Computed values

| Compound | Space group | Case | Method | Remark | Formation energy [eV per atom] |
|---|---|---|---|---|---|
| wolframite indium tantalate | - | - | r²SCAN | doubtful: it includes the strain energy of another functional's geometry | -2.66 |
| CrNbO4 | I-4m2 | - | DFT-LDA | doubtful: it includes the strain energy of another functional's geometry | -2.63 |
| monoclinic GaIn5As3Sb3 | Pm | - | GGA-PBEsol | - | -0.11 |
| trigonal Na6SO5 | P3 | - | PBE+D3(BJ) | doubtful: it includes the strain energy of another functional's geometry | -1.12 |
| trigonal SrBa2Si6N2O12 | P3 | - | r²SCAN | - | -2.96 |
| monoclinic Bi2Sb2STeSe4 | Pm | - | PET-OMAD-S+D3(BJ) (machine-learned potential) | - | -0.31 |
| tetragonal Ni2RuSi6 | I4/mmm | - | PET-OMat-S (machine-learned potential) | - | -0.36 |
| orthorhombic Pt3Rb2S4 | Fmmm | - | GGA-PBEsol | - | -0.74 |
| monoclinic Nb2ZrHfO8 | Pm | - | WC | - | -3.09 |
| Sc2BC2 | I4/mmm | - | DFT-LDA | doubtful: it includes the strain energy of another functional's geometry | -0.62 |
| Cu3Au-type PdCu3 | - | - | GGA-PBE | - | -0.10 |
| monoclinic InYSi2O7 | C2 | - | SevenNet-l3i5 (machine-learned potential) | - | -2.73 |
| PtPdGe2 | Pmn21 | - | GGA-PBE | doubtful: it includes the strain energy of another functional's geometry | -0.47 |
| orthorhombic TiZrSi2 | Pmn21 | - | DFT-LDA | - | -0.94 |
| monoclinic SnVS2Se2 | C2/m | - | MACE-MPA-0 (machine-learned potential) | doubtful: it includes the strain energy of another functional's geometry | -0.46 |
| rhombohedral WTiNa2O6 | R3 | - | MS2 | - | -2.43 |
| Cr2IBr5 | - | nanosheet | SevenNet-l3i5 (machine-learned potential) | - | -0.86 |
| Ga3AlN4 | Pm | - | PET-OMAD-S (machine-learned potential) | - | -0.83 |
| MgSnSSe | R3m | - | GGA-PBE | doubtful: it includes the strain energy of another functional's geometry | -0.80 |
| rhombohedral AlLaH6 | R-3m | - | r²SCAN | doubtful: it includes the strain energy of another functional's geometry | -0.43 |
| RuRh3 | Pm-3m | - | PBEsol+D3(BJ)-ATM | - | 0.04 |
| monoclinic NiRuGeSi | P21 | - | PET-OMat-S (machine-learned potential) | - | -0.41 |
| monoclinic In2SSe2 | Cm | - | PBE+D3(BJ) | - | -0.55 |
| monoclinic Ni3Fe2Mn | P2/m | - | DFT-LDA | doubtful: it includes the strain energy of another functional's geometry | 0.02 |